Simulation summary

We ran G0W0@ωB97X-D3(BJ)//ωB97X-D3(BJ) on gaseous IrMe(CO)3 (name: tricarbonyl(methyl)iridium) (remark: not checked against measurements) and found that its binding energy of occupied level 13 (counted from the highest, with levels of like energy grouped) is 19.2 eV, its binding energy of occupied level 14 (counted from the highest, with levels of like energy grouped) is 19.6 eV, its binding energy of occupied level 15 (counted from the highest, with levels of like energy grouped) is 20.0 eV, its binding energy of occupied level 16 (counted from the highest, with levels of like energy grouped) is 21.6 eV and its binding energy of occupied level 17 (counted from the highest, with levels of like energy grouped) is 35.4 eV. We ran r2SCAN ΔSCF on r2SCAN+rVV10 geometries on a surface N atom (bonded to 3 Al, and to Ta of the adsorbate; 0.1 Å above the adsorbate-free surface's top heavy atom; one of 2 alike) beside intact adsorbed TaCl5 on AlN(101̄0) (clean surface) (coverage 1.08 per nm²) (remark: its lab check passed, but had no case like this; partly dissociated, with a bond stretched by over 18%; at best metastable, as a reacted form is lower) and found that its core-level N 1s binding energy (from the vacuum level of the adsorbate-free surface, calibrated to one measured line) is 401.67 eV, its core-level N 1s binding-energy shift (relative to the substrate's own line) is 0.57 eV, its initial-state part of the N 1s shift (relative to the substrate's own line) is 0.94 eV and its final-state (screening) part of the N 1s shift (relative to the substrate's own line) is -0.37 eV. When S on O's site next to W on Hf's site in monoclinic HfO2 (P21/c) (charge +1, spin 1/2, on the O site with 4 Hf at a mean 2.20 Å, about C1 symmetry, nucleus: O with 1 W at 1.86 Å and 2 Hf at 2.12 to 2.21 Å, 1.86 Å from the atom with the most spin) is calculated with hybrid DFT (HSE06), the principal ¹⁷O hyperfine value (smallest in size) is 7.37 MHz, the principal ¹⁷O hyperfine value (middle in size) is -12.2 MHz, the principal ¹⁷O hyperfine value (largest in size) is 12.5 MHz and the core-polarization part of the isotropic ¹⁷O hyperfine coupling is 2.16 MHz. We ran DFT (r2SCAN) on an added bromine atom in amorphous Ti₃₇Al₂₇C₃₆ (in one cell, at the most stable site, with nearby atoms Al 2.47, Al 2.76, Ti 2.77, Ti 2.77, Ti 2.87 Å away) (remark: a most stable site has a host atom moved to another place, and a lower one may have been missed; a learned potential made the glass) and found that its vibrational frequency of Br in the fixed host (lowest of three modes) is 110 cm⁻¹, its vibrational frequency of Br in the fixed host (middle of three modes) is 137 cm⁻¹ and its vibrational frequency of Br in the fixed host (highest of three modes) is 169 cm⁻¹. When the reaction O-H* + O-B(OiPr)2* → (O)2B(OiPr)* + iPrOH (later ligand exchange; following O-H* + B(OiPr)3 → O-B(OiPr)2* + iPrOH; the grafted B is bonded to one O of the surface) on a-SiO₂ (4.1 OH/nm²) (1.45 nm² cell) is calculated with HSE06-D3(BJ)//r2SCAN+rVV10 (remark: r2SCAN+rVV10 missed its lab check on barriers; one patch of a glass that a learned potential made), the activation barrier is 1.03 eV, the reverse barrier (from the adsorbed products) is 0.35 eV and the overall barrier (largest rise from any state to a later one, desorption included) is 1.07 eV. When the ligand transfer F* + HCl → Cl* + HF, which hands Cl to a top Ca atom (originally bonded to 7 F) on CaF₂(111) surface (1.52 nm² cell) is calculated with transition-state theory on HSE06-D3(BJ)//r2SCAN+rVV10 (remark: r2SCAN+rVV10 missed its lab check on barriers; a higher saddle may lie on the way; the products lie above the transition state), the log10 of the rate constant of crossing the barrier in s⁻¹ (from the adsorbed state, 150 °C) is 10.9, the log10 of the rate constant of crossing the barrier in s⁻¹ (from the adsorbed state, 250 °C) is 11.2 and the log10 of the rate constant of crossing the barrier in s⁻¹ (from the adsorbed state, 350 °C) is 11.4. We ran DFT (LDA) on Pca2₁ Hf₀.₇₅Zr₀.₂₅O₂ with 3.12% Sr on cation sites, compensated by vacancies on 1.56% of O sites (stress-free, one quasi-random Hf23Zr8SrO63 cell, uniform polarization reversal with oxygen crossing the cation planes, through Pbcm) (remark: the same calculation in r2SCAN+rVV10 missed its lab check; real films switch at far lower fields) and found that its intrinsic coercive field from the path's steepest slope (forward) is 18.2 MV/cm and its intrinsic coercive field from the path's steepest slope (backward) is 18.2 MV/cm. We ran DFT (r2SCAN) on vacancy-assisted Zn migration in CoSi₂ (Fm3̄m) (on Si's site, paired with a vacancy of Si) (remark: not checked against measurements; a structure wasn't relaxed in its final electronic state; an upper bound; activation energies built on it missed their lab check) and found that its migration barrier (in all three dimensions) is 1.41 eV and its top of the highest hop in which the guest moves (above the lowest guest-vacancy pair) is 0.90 eV.